Formula & Case & Method & Remark & Mean bond length of O bound to 2 cations (at the polarization's positive face) [Å] & Mean Bader charge of O bound to 2 cations (at the polarization's positive face) [e] & Mean bond length of O bound to 3 cations (at the polarization's positive face) [Å] & Mean Bader charge of O bound to 3 cations (at the polarization's positive face) [e] \\
\hline
free-standing (011) slab of polar orthorhombic (Pca21) Hf0.5Zr0.5O2 with 8 cation layers & adsorbate-free, polar along c, Hf and Zr ordered in alternate layers & r2SCAN+rVV10 & not checked against measurements; it may have no barrier to the lower form; only metastable & 2.01 & -1.27 & 2.14 & -1.32 \\